First-principles data

According to PBEsol, neutral V<sub>Sr</sub> in cubic Ba<sub>6</sub>Sr<sub>2</sub>Pd (No. 225) (vs. pure elements, 36 atoms/cell) (remark: doubtful) has an energy of formation of 0.91 eV.
According to HSE06, a neutral In vacancy (site 3 of 3) in In3Al4P6As (Cm) (42-atom cell, from the pure elements) (remark: doubtful: it includes the strain energy of another functional's geometry) has an energy of formation of 4.85 eV.
At the AM05 level, neutral V<sub>Sn</sub> in orthorhombic Ca<sub>3</sub>SnF<sub>2</sub> (No. 63) (vs. pure elements, 24 atoms/cell) (remark: doubtful: it includes the strain energy of another functional's geometry) shows an energy of formation of 3.57 eV.
At the r2SCAN+D4 level, a neutral As interstitial in In3GaAs4 (P-4m2) (32-atom cell, from the pure elements) (remark: doubtful: it includes the strain energy of another functional's geometry) shows an energy of formation of 2.77 eV.